A sheet of MoSeTe was studied in LDA (remark: doubtful), where its density of states within about 0.2 eV of the Fermi level equals 0.228 states/eV per atom.